Formula & Symmetry & System & Theory & Remark & Result \\
\hline
GaNi2Y2 & Immm & - & r²SCAN & - & lowest optical phonon at the zone centre (negative if imaginary) 125.4 cm⁻¹ \\
MnP-type PtGe & Pnma & -0.75% biaxial strain in the (100) plane & SevenNet-0 (machine-learned potential) & without LO-TO splitting & top optical phonon 197 cm-1 \\
Al2Mg6N & Fm-3m & - & HSEsol+SOC & - & volume 17.9 Å³/atom \\
TiSi2O6 & P-31m & - & r²SCAN & - & lattice constant a 4.579 Å; lattice constant c 4.266 Å; density 4.287 g/cm³; mean distance to the nearest neighbour 1.797 Å \\